Computed values

When GaAlS2Te (P4_3) is calculated with r2SCAN0, the calculated bandgap energy is 4.17 eV.
When ZnFe3 (R-3m) (nonmagnetic calculation) is calculated with MS-PBEl (remark: doubtful: it includes the strain energy of another functional's geometry), the energy difference E − E(FM start) is 376.6 meV per Fe atom.
When auricupride (Cu3Au) (+1.2% shear, axes [001] and [110]) is calculated with DFT (r2SCAN), the mean NN distance is 2.631 Å, the shortest Cu nearest-neighbour distance is 2.631 Å and the maximum distance from Cu to its first-shell neighbors is 2.653 Å.
We ran r2SCAN+rVV10 on SnSi4C3Ge2 (Imm2) and found that its maximum distance from Si to its first-shell neighbors is 1.916 Å.
When Mg5Sn3 (P4/mmm) (on the lattice of Cd5Sn3) is calculated with DFT (PBEsol), the DOS near E_F (about ±0.2 eV) is 0.446 states/eV per atom.
When CsVCl3 (P63/mmc) is calculated with DFT (r2SCAN) (remark: doubtful: the run may have ended in a false, metastable or unconverged electronic or spin state), the net spin moment is 0.45 Bohr magnetons per atom.
When Ga2In3Sb4As (I-4m2) is calculated with DFT (r2SCAN), the calculated bandgap energy is 0.00 eV.
We ran PBEsol+DMFT on V3HfO6 (R-3) (-2.4% (0001) biaxial strain) and found that its calculated bandgap energy is 0.67 eV.